We ran r²SCAN+rVV10 with HSE06 band edges on a Re (101̄0) (P6₃/mmc)/BaTiO₃ (100) (Amm2) stack (remark: this method failed a lab check: a barrier's change between two metals on one substrate) and found that its barrier height Φ_Bn is 0.446 eV and its barrier height Φ_Bp is 3.07 eV.

We ran r²SCAN+rVV10 on ZnSe (110) (F4̄3m) with an YPt₃ (110) (Pm3̄m) overlayer (remark: this method failed a lab check: work of separation) and found that its ideal work of separation (W_sep) is 2.15 J m⁻².

When the Si₀.₄₆₈₇₅Ge₀.₄₀₆₂₅Sn₀.₁₂₅/Si₀.₄₆₈₇₅Ge₀.₅₃₁₂₅ interface, (001) orientation, at the in-plane lattice constant of Ge is calculated with HSE06 + SOC, the conduction band offset E_c(second layer) − E_c(first layer) is -0.180 eV, the valence band offset E_v(first layer) − E_v(second layer) is 0.0707 eV, the theoretical E_g(first layer) is 0.790 eV and the theoretical E_g(second layer) is 0.681 eV.

When the SrH₂ (100) (Pnma)/GaP (110) (F4̄3m) interface is calculated with r²SCAN+rVV10 with HSE06 band edges, the valence band offset E_v(film) − E_v(substrate) is -1.74 eV and the conduction band offset E_c(film) − E_c(substrate) is 0.261 eV.